crystal  symmetry  functional  result
double perovskite Ba₂CdWO₆  -  r2SCAN  density ρ 7.574 g/cm3; mean nearest-neighbour (NN) spacing 2.162 Å; length of lattice vector a 8.363 Å; mean Cd-site bond distance (CN = 6) 2.262 Å
trigonal ordered Sn₀.₁₂₅Ge₀.₂₅Si₀.₆₂₅  P3m1  PBEsol  N(E) within ~0.2 eV of E_F 0.138 states/eV per atom
Ta3W2Mo  P2/m  PBEsol+DMFT  highest long-lived on-site d-electron moment in the paramagnetic (PM) phase 0.056 μB; largest instantaneous d-electron local moment 1.730 μB; m*/m_band 1.013
tetragonal Ni₂InAuSn₂ intermetallic  P4̄m2  PBEsol  lowest q = 0 optical phonon frequency ν_opt (minus sign if imaginary) 74.63 cm-1